Simulation summary

crystal  functional  remark  volumetric mass density [g/cm^3]  elastic modulus [GPa]  average cation coordination number  avg. bond length [angstrom]  ΔE_f [eV per atom]
non-crystalline NbGeLaTiOx (Nb:Ge:La:Ti = 49:23:16:12)  r2SCAN+rVV10  a learned potential made the glass  4.643  70.7  5.57  2.040  -2.81
non-crystalline Si-Ca-O-N (cation ratio Si:Ca = 91:9, N/(N+O) = 0.29)  r2SCAN+rVV10  a learned potential made the glass  2.580  113  4.18  1.772  -2.37
non-crystalline Hf-Al-Si-Zr-O-N (cation ratio Hf:Al:Si:Zr = 76:14:5:5, N/(N+O) = 0.33)  r2SCAN+rVV10  a learned potential made the glass  8.734  165  5.80  2.086  -2.91
non-crystalline AlMgHfNbOx (Al:Mg:Hf:Nb = 50:23:22:5)  r2SCAN+rVV10  a learned potential made the glass  5.012  138  5.15  1.946  -3.27
non-crystalline Si-Al-B-O-N (cation ratio Si:Al:B = 42:30:28, N/(N+O) = 0.15)  r2SCAN+rVV10  a learned potential made the glass  2.374  79.4  3.75  1.634  -2.57
non-crystalline aluminum strontium oxide (Sr/(Al+Sr) = 0.08)  r2SCAN+rVV10  a learned potential made the glass  3.258  142  4.72  1.907  -3.23
non-crystalline Hf-La-O-N (cation ratio Hf:La = 60:40, N/(N+O) = 0.17)  r2SCAN+rVV10  a learned potential made the glass  8.245  115  6.35  2.286  -3.38
non-crystalline Al-La-B-O-N (cation ratio Al:La:B = 65:21:14, N/(N+O) = 0.42)  r2SCAN+rVV10  a learned potential made the glass  3.918  123  4.52  2.026  -2.42